Computed values

Rh(CH2CHCH2)(CO)2 on Rh(111)
functional: r2SCAN+rVV10//rev-vdW-DF2
remark: the same calculation in rev-vdW-DF2 missed its lab check on binding energies; the slab's lower magnetic state isn't used
harmonic Gibbs free energy of adsorption at 10 Pa and 200 °C: -2.34 eV
harmonic Gibbs free energy of adsorption at 10 Pa and 300 °C: -2.05 eV
harmonic Gibbs free energy of adsorption at 10 Pa and 400 °C: -1.76 eV

CoCl2 on Si-terminated CoSi2(111)
functional: r2SCAN+rVV10//rev-vdW-DF2
remark: the same calculation in rev-vdW-DF2 missed its lab check on binding energies
harmonic Gibbs free energy of adsorption at 10 Pa and 200 °C: -1.63 eV
harmonic Gibbs free energy of adsorption at 10 Pa and 300 °C: -1.36 eV
harmonic Gibbs free energy of adsorption at 10 Pa and 400 °C: -1.09 eV

CH2NH on Al/Ir-terminated IrAl(110)
functional: RPBE//rev-vdW-DF2
remark: the same calculation in rev-vdW-DF2 missed its lab check on binding energies
harmonic Gibbs free energy of adsorption at 10 Pa and 200 °C: 0.55 eV
harmonic Gibbs free energy of adsorption at 10 Pa and 300 °C: 0.83 eV
harmonic Gibbs free energy of adsorption at 10 Pa and 400 °C: 1.11 eV

CH3CCH on Ru(10-15)
functional: optB88-vdW//rev-vdW-DF2
remark: the same calculation in rev-vdW-DF2 missed its lab check on binding energies
harmonic Gibbs free energy of adsorption at 10 Pa and 200 °C: -1.81 eV
harmonic Gibbs free energy of adsorption at 10 Pa and 300 °C: -1.55 eV
harmonic Gibbs free energy of adsorption at 10 Pa and 400 °C: -1.29 eV

CH2CCHCCH on Mo(321)
functional: RPBE//rev-vdW-DF2
remark: the same calculation in rev-vdW-DF2 missed its lab check on binding energies
harmonic Gibbs free energy of adsorption at 10 Pa and 200 °C: -2.98 eV
harmonic Gibbs free energy of adsorption at 10 Pa and 300 °C: -2.66 eV
harmonic Gibbs free energy of adsorption at 10 Pa and 400 °C: -2.34 eV

Ir(EtCp)(chd) adsorbed on Ir(111), chd: 1,3-cyclohexadiene
functional: r2SCAN+rVV10//rev-vdW-DF2
remark: the same calculation in rev-vdW-DF2 missed its lab check on binding energies
harmonic Gibbs free energy of adsorption at 10 Pa and 200 °C: -0.30 eV
harmonic Gibbs free energy of adsorption at 10 Pa and 300 °C: 0.00 eV
harmonic Gibbs free energy of adsorption at 10 Pa and 400 °C: 0.30 eV

CH3CH(CH3)CH(CH3)CH3 on Al-terminated RuAl(100)
functional: rev-vdW-DF2
remark: this method missed its lab check on binding energies
harmonic Gibbs free energy of adsorption at 10 Pa and 200 °C: 0.65 eV
harmonic Gibbs free energy of adsorption at 10 Pa and 300 °C: 0.88 eV
harmonic Gibbs free energy of adsorption at 10 Pa and 400 °C: 1.11 eV

SiF4 on Si-terminated Mo3Si(110)
functional: r2SCAN+rVV10//rev-vdW-DF2
remark: the same calculation in rev-vdW-DF2 missed its lab check on binding energies
harmonic Gibbs free energy of adsorption at 10 Pa and 200 °C: 0.80 eV
harmonic Gibbs free energy of adsorption at 10 Pa and 300 °C: 1.01 eV
harmonic Gibbs free energy of adsorption at 10 Pa and 400 °C: 1.21 eV